DFT results

formula; space group; method; formation energy [eV per atom]
Zr2TiS3H3Cl3; Cm; r2SCAN+D3(BJ)-ATM; -1.49